Calculated properties

| crystal | symmetry | system | theory | remark | metastable (+/0) charge transition level above the VBM [eV] | metastable (+/0) charge transition level below the CBM [eV] | metastable (0/−) charge transition level above the VBM [eV] | metastable (0/−) charge transition level below the CBM [eV] |
|---|---|---|---|---|---|---|---|---|
| zinc blende gallium(III) phosphide | F4̄3m, no. 216 | oxygen–oxygen complex (O_P–O_P) | HSE | the host may rearrange around O_P–O_P(0) | 0.36 | 1.88 | 2.22 | 0.02 |